Cs<sub>2</sub>CaSiO<sub>4</sub> (space group I-4) by r2SCAN → magnetic moment per atom 0.00 μB/atom
Be<sub>2</sub>ZrN<sub>2</sub> (space group P-3m1) by r2SCAN+rVV10 → E<sub>form</sub> -1.27 eV/atom
SrPd2Tl2 (space group I4/mmm) by r2SCAN → magnetic moment per atom 0.00 μB/atom
Rb2MoSe4 (space group Pnma) by r2SCAN → high-frequency dielectric constant ε<sub>∞</sub> 5.25